Compound, System, Method, Remark, Activation barrier (from the adsorbed state) [eV], Transition-state energy (relative to the separated reactants) [eV]
"TiN(111), with a full layer of O in the places of the next N, and H on one O in three, carrying the product of O-H* + Mo(MeCp)(CO)2(NO) → O-Mo(CO)2(NO)* + MeCpH", "reaction Mo(CO)2(NO)* + H2 → Mo(CO)(NO)(H2)* + CO, 0.93 nm² cell", RPBE//r²SCAN+rVV10, not checked against measurements; a higher saddle may lie on the way, 1.75, 1.77
"chlorinated m-HfO₂(1̄11) (2.3 terminal Cl/nm², 6.9 bridging Cl/nm²)", "reaction Cl* + RuO4 → RuO4Cl* (bound by one of its O in the place of that Cl), 1.31 nm² cell", ωB97M-V//r²SCAN+rVV10, r2SCAN+rVV10 missed its lab check on barriers; includes the strain of a crowded layer, 1.41, 1.03